{"compound": "Mn substituting for Ni at the Σ7 (321)[-111] symmetric tilt grain boundary in CsCl-type NiAl", "system": "3.26 solute atoms per nm²", "method": "r2SCAN", "shortest Mn–Al interatomic distance [angstrom]": 2.49, "shortest Mn–Ni interatomic distance [angstrom]": 2.58, "QTAIM (Bader) atomic charge of the Mn solute [e]": -0.27, "extra boundary-normal displacement of the grains compared with the clean boundary (positive = expansion) [angstrom]": 0.10, "local magnetic moment on the Mn solute [μB]": 3.47}